optB88-vdW run on Pt2CuAl (P4/mmm), point defect Si_{Al}, with 25% silicon finished: N(E) within ~0.4 eV of EF = 0.224 states/eV per atom
PBEsol run on VNiSi (Pnma) finished: N(E) within ~0.4 eV of EF = 0.796 states/eV per atom
optB86b-vdW run on 2H-tantalum disulfide, point defect Sb_{S}, sublattice concentration 1/16 (remark: doubtful: the cells may differ in a second way, such as a distortion that only some of them made, so their differences needn't come from the stated change) finished: N(E) within ~0.4 eV of EF = 0.628 states/eV per atom
r2SCAN run on ScRu3Sn2 (P-3m1), point defect V_{Ru}[0] (next to 6 Ru, 1 Sc and 7 Sn), 36-atom supercell (remark: doubtful) finished: N(E) within ~0.4 eV of EF = 0.360 states/eV per atom
optB88-vdW run on PtAg3 (Pm-3m) finished: N(E) within ~0.4 eV of EF = 0.334 states/eV per atom
vdW-DF-cx run on RuIr6Ni (P4/mmm) finished: N(E) within ~0.4 eV of EF = 1.060 states/eV per atom
r2SCAN run on NbFe4Rh (F-43m), Hf substituting for Nb, 1 in 4 finished: N(E) within ~0.4 eV of EF = 0.815 states/eV per atom, spin polarization near the Fermi level = -49.66 %, net spin magnetic moment per cell = 40.15 μ_B, maximum site-projected spin moment = 2.669 μ_B
BEEF-vdW run on CdI2-type hafnium ditelluride, point defect Sc_{Hf}, sublattice concentration 1/9 (remark: doubtful) finished: N(E) within ~0.4 eV of EF = 0.219 states/eV per atom
r2SCAN run on Y10In3Te3 (P-62m), point defect Te_{Y}[0] (next to 3 In, 2 Te and 10 Y), 32-atom supercell finished: N(E) within ~0.4 eV of EF = 0.770 states/eV per atom
r2SCAN run on ZrAuCu3Ni (R3m) (remark: doubtful: the average over energy may be far from the value at the Fermi level itself, and can even change the other way) finished: N(E) within ~0.4 eV of EF = 0.469 states/eV per atom
r2SCAN run on BaNi4Au8 (I4/mmm), neutral Ni interstitial, 26-atom cell finished: N(E) within ~0.4 eV of EF = 0.866 states/eV per atom
PBEsol run on L21 MnCo2Sn, point defect Cu_{Sn}, sublattice concentration 1/8 finished: N(E) within ~0.4 eV of EF = 0.620 states/eV per atom, spin polarization near the Fermi level = 31.66 %, net spin magnetic moment per cell = 38.34 μ_B, maximum site-projected spin moment = 3.088 μ_B